At the DD-PBE0 on HSE06 geometries level, the (C_O–F_O) defect complex in orthorhombic hafnium oxide in Pca21 (charge +2, spin 1/2, on the O site with 3 Hf at a mean 2.10 Å and the O site with 3 Hf at a mean 2.10 Å, about C1 symmetry, nucleus: Hf with 6 O at 2.09 to 2.30 Å and 1 C at 2.23 Å, 2.23 Å from the atom with the most spin) (remark: the electron may be partly the host's own; the isotropic part lacks core polarization) shows an isotropic ¹⁷⁷Hf hyperfine coupling a of 29.2 MHz and an axial ¹⁷⁷Hf hyperfine coupling b (A∥ = a + 2b) of 7.24 MHz.
According to HSE06 ΔSCF, an O atom (bonded to 4 Hf at 2.04 to 2.41 Å; 2.6 Å from the defect's centre; 3.4 Å into the amorphous HfO2 from the interface) at an O vacancy (charge 0; 2.7 Å into the amorphous HfO2 from the interface) in a stack of Si(001) with an overlayer of HfO2 (remark: atoms' shifts narrowly missed their lab check; one small model of the interface) has a core-level O 1s binding-energy shift (relative to the mean line inside the amorphous HfO2 without the defect) of -0.30 eV.
According to collision-limit rate theory on ωB97M-V//ωB97X-D3(BJ), the exchange reaction Al(C2H5)Cl2(g) + Zn(C2H5)2(g) → Al(C2H5)2Cl(g) + Zn(C2H5)Cl(g) (remark: not checked against measurements; no saddle was found, and the real rate may be far lower) has a log10 of an upper bound on the reaction probability per collision (100 °C, high-pressure limit) of -0.2, a log10 of an upper bound on the reaction probability per collision (200 °C, high-pressure limit) of -0.3, a log10 of an upper bound on the reaction probability per collision (300 °C, high-pressure limit) of -0.3 and a log10 of an upper bound on the reaction probability per collision (400 °C, high-pressure limit) of -0.4.
According to HSE06, the (Fe_Ga–Li_Ga) defect complex in wurtzite gallium nitride (energetically preferred configuration in each charge state) (remark: the spin is unsure; not checked against measurements) has a lowest principal value of the elastic dipole (positive if it expands the crystal) (charge 0) of 1.1 eV, a middle principal value of the elastic dipole (positive if it expands the crystal) (charge 0) of 3.3 eV and a highest principal value of the elastic dipole (positive if it expands the crystal) (charge 0) of 5.6 eV.
At the RPBE on rescaled rev-vdW-DF2 geometries level, Pd_Ni in NiAl(100) (Al-terminated, site depth 1.4 Å) (remark: the same calculation in rev-vdW-DF2 missed its lab check on pure metals) shows a segregation energy (from the like site 4.3 Å deep, negative if this site is favored) of -0.02 eV.
According to r2SCAN, an extra La atom in porous organosilicate glass (SiCOH) with two methyl groups to three Si (charge state +1, averaged over cells) (remark: the glass is a bond-switching model) has a Bader charge of La (at the start of migration) of 2.17 e, a net spin moment (at the start of migration) of 0.0 μB, a distance from La to its nearest atom (at the start of migration) of 2.13 Å and a strain energy of the glass (at the start of migration) of 9.26 eV.
According to harmonic transition-state theory on rev-vdW-DF2, SiH3N(CH3)2* dissociating to SiH2N(CH3)2* + H* on Ni/Si-terminated NiSi(111) at 1.9 acac/nm² (1.54 nm² cell, acac: acetylacetonate) (remark: this method missed its lab check on clean surfaces' barriers; an adsorbed state may be short-lived; the saddle has no imaginary mode on a rigid slab; may be too fast, as any rise to the separated fragments isn't counted) has a log10 of the forward rate constant in s⁻¹ (200 °C) of 8.9, a log10 of the forward rate constant in s⁻¹ (300 °C) of 9.5 and a log10 of the forward rate constant in s⁻¹ (400 °C) of 9.9.
According to r²SCAN+rVV10 on rev-vdW-DF2 geometries, an ordered monolayer of the alcohol C18H38O (R-OH → RO* + H*, R = octadecyl, H* on a surface anion) on clean rutile SnO2(110) (grafting density 4.66 molecules/nm², 2 per simulation cell) (remark: not checked against measurements; sensitive to the slab's thickness; protons moved, so the layer isn't quite the equation's product) has a reaction energy per molecule (from the uncoated surface and the gas, negative if favourable) of -3.08 eV.
At the PBEsol level, the band of the Si-C stretch of CH3 bonded to Si (the lower in wavenumber of 2 such; one mode per cell) at the reacting site after the step N-H* + SiMe2(NMe2)2 → N-SiMe(NMe2)2* + CH4 on β-Si3N4(0001) with 6.0 NH2 and 6.0 NH per nm² (1.5 nm² cell) (remark: the product may have lower forms) shows a mean length of the stretching bonds of 1.873 Å.
According to PBEsol + Landauer transport, W on the Cu site at the (112)[1-10] symmetric tilt grain boundary of θ-CuAl2 (number of solute atoms per unit GB area = 1.21 nm⁻²) (remark: the same calculation in r2SCAN missed its lab check on pure metals' clean boundaries; may include another fault beside the boundary; a lower structure may exist; may not be converged) has a specific resistance added to the clean boundary's of 0.327 fΩ m², a specific resistance of 0.843 fΩ m², a mean electron reflection probability of 46.4 % and a Landauer conductance per area of 0.5506 ×10¹⁵ S/m².
According to LAK ΔSCF on r²SCAN geometries, an In atom (with a share of the trapped electrons; neighbours O at 2.07, 2.18, 2.28 and 2.38 Å; nearest metal Ga at 2.72 Å; 1.48 Å from the defect) at an O vacancy holding one H (charge -1; as H on metal; the missing O was bonded to 1 In and 3 Ga; nearest metals In at 1.5 Å, Ga at 1.7 Å, Ga at 2.1 Å, Ga at 2.7 Å and Ga at 3.0 Å) in amorphous In-Ga mixed oxide with a molar In-to-Ga ratio of 1:1 (remark: not checked against measurements; a learned potential made the glass; metals trap two of the electrons, and in HSE06 such forms are almost never as stable as charge +1; includes a lasting rearrangement of the glass; without the cell's charged background, about 0.2 eV higher per unit of positive charge) has a core-level In 3d binding-energy shift (relative to its element's mean in the defect-free film) of -0.63 eV.
According to r²SCAN + harmonic transition-state theory, an O vacancy near the amorphous SiO2/β-Ga2O3(-201) interface (1.7 Å into the β-Ga2O3 from interface 1, total charge 0, reaction: the O vacancy + H2 → 2 H on its cations) (remark: one path at one site in one model; the start was held apart, and is no minimum; only H's modes are counted, with one too many at the saddle; no tunnelling; not checked against measurements) has a kinetic isotope effect on the forward rate, hydrogen over deuterium (at 125 °C) of 1.5 and a kinetic isotope effect on the forward rate, hydrogen over deuterium (at 400 °C) of 1.4.